First-principles data

r²SCAN predicts that an O atom (bonded to 1 In, 1 Ga and 2 Zn; 3.23 Å from the defect) at interstitial H (charge -1; as H on metal; nearest metals Ga at 1.6 Å, Zn at 1.8 Å, Zn at 2.9 Å, Ga at 3.1 Å and Zn at 3.5 Å) in amorphous InGaZnO<sub>4</sub> (remark: such values missed their lab check; a learned potential made the glass; usually not the lowest form at this charge; includes a lasting rearrangement of the glass) has a quadrupole coupling C_Q of ¹⁷O of -2.98 MHz and a field-gradient asymmetry η of 0.41.